Computed values

Within rev-vdW-DF2, substitutional Pd on one Si site 4.4 Å below the Si-terminated C54-TiSi₂(111) surface (crystal axes a, b, c in order of increasing length) (remark: the clean surface is partly reconstructed) is found to have a height h of Pd above the top atoms of the bare surface of -4.14 Å, a deviation of the palladium atom from the regular lattice position of 0.29 Å, a nearest-neighbor Pd–Si distance of 2.41 Å, a nearest-neighbor Pd–Ti distance of 2.62 Å, a q_Bader(Pd) of -0.97 e and a Δr_max (host atoms) of 0.24 Å.
The reaction O-H* + Hf(NMe2)4 → O-Hf(NMe2)3* + HNMe2 (Hf(NMe2)4 = tetrakis(dimethylamido)hafnium) at a full inhibitor layer of benzotriazole (bound by benzotriazole + OH* → C6H4N3* + H2O; 2.1 per nm²), less one molecule per cell, on a-SiO₂ (4.1 OH/nm²) (in-plane cell area 1.45 nm², pressure of the gas 10 Pa) was studied in transition-state theory on ωB97M-V//r²SCAN+rVV10 (remark: not checked against measurements; one patch of a glass that a learned potential made; the reference layer relaxed to a lower form; the slab has a lower form; with estimated vibrations), where its log10(net TOF / s⁻¹) at 150 °C, without competing reactions equals 3.7, its log10(net TOF / s⁻¹) at 250 °C, without competing reactions equals 2.5 and its log10(net TOF / s⁻¹) at 350 °C, without competing reactions equals 1.5.
Within HSE06, interstitial iron neighboring an indium substitutional in Si-I (charge +1, spin 2, about Cs symmetry, nucleus: Si with 4 Si at 2.36 Å, 5.93 Å from the atom with the most spin, mean of 2 alike) (remark: the isotropic part lacks core polarization) is found to have a ²⁹Si A-tensor principal component of least magnitude of -2.56 MHz, a ²⁹Si principal hyperfine coupling constant (intermediate in magnitude) of -2.61 MHz and a ²⁹Si A-tensor eigenvalue of greatest magnitude of -4.64 MHz.
CO adsorbed on the hydroxylated monoclinic HfO₂ (1̄11) surface (2.3 terminal OH/nm² and 2.3 bridging OH/nm²) (non-dissociative adsorption, θ = 0.76 nm⁻²) was studied in r²SCAN+rVV10, where its net Bader charge of the adsorbate equals 0.00 e and its change in vacuum level on adsorption equals -0.13 eV.
Within r²SCAN+rVV10, the reaction Ru(EtCp)(dmpd) → C14H19Ru* + H* (by C-H scission; Ru(EtCp)(dmpd) = (2,4-dimethylpentadienyl)(ethylcyclopentadienyl)ruthenium) at a full inhibitor layer of bis(dimethylamino)dimethylsilane (bound by SiMe2(NMe2)2 → SiC6H17N2* + ½ H2; 1.9 per nm²) on bare Ru(0001) (1.57 nm² cell) (remark: not checked against measurements; an unconfirmed saddle; the inhibitors move aside, over an unknown barrier) is found to have an E_TS relative to the separated reactants of 0.31 eV, an activation barrier relative to the adsorbed state of 1.13 eV and an E_TS(inhibited) − E_TS(uninhibited), each at its best site of 1.96 eV.
Within PBE0-D3(BJ)//ωB97X-D3(BJ), the silyl-transfer reaction Si(CH₃)₄ + Si₂H₆ → CH₃Si(CH₃)₂SiH₃ + SiH₃CH₃ in the gas phase (remark: not checked against measurements) is found to have an enthalpy of activation at 298 K (singlet pathway, from separated reactants) of 327.6 kJ mol⁻¹.
Within HSE06 on r²SCAN geometries, a Zn atom (bonded to 5 O; to 6 O without the defect; 2.57 Å from the defect) at an O vacancy holding two H (charge +2; as one H on metal and a hydroxyl; the missing O was bonded to 1 In, 1 Ga and 1 Zn; nearest metals Ga at 1.8 Å, In at 2.4 Å, Zn at 2.5 Å, Zn at 3.0 Å and Ga at 3.6 Å) in InGaZnO₄ (amorphous) (remark: such values missed their lab check; a learned potential made the glass) is found to have a ⁶⁷Zn quadrupole coupling C_Q (eQV_zz/h) of -24.4 MHz.
An O atom (of a hydroxyl; neighbours In at 2.19 Å (which has 5 O), In at 2.48 Å (6 O), In at 2.56 Å (6 O); H at 0.969 Å; 0.97 Å from the defect) at interstitial H (charge +1; as a hydroxyl; nearest metals Zn at 2.3 Å, Zn at 2.5 Å, In at 2.6 Å, Zn at 2.9 Å and In at 2.9 Å) in In-Zn-O in the amorphous phase (In:Zn at. ratio 1:1) was studied in r²SCAN (remark: such values missed their lab check; a learned potential made the glass), where its ¹⁷O quadrupolar coupling constant C_Q equals -6.21 MHz and its η (EFG) equals 0.56.